Simulation summary

Crystal; Space group; System; Theory; HSE06 conduction-band discontinuity E_c − E_c(Si) [eV]; HSE06 hole injection barrier from silicon [eV]; Lowest barrier to carrier injection from silicon with the HSE06 hybrid functional [eV]
hexagonal NaTlF4; P63mc; (10-10) slab, against: Si; band alignment (HSE06, as a correction to r²SCAN+rVV10); -1.64; 4.95; -1.64
trigonal Ga2AlGe3As3O18; P312; (0001) slab, against: Si; band alignment (HSE06, as a correction to r²SCAN+rVV10); -2.04; 5.02; -2.04
orthorhombic Cd5(SH)S4Cl; Pmn21; (010) slab, against: Si; band alignment (HSE06, as a correction to r²SCAN+rVV10); -1.37; 2.66; -1.37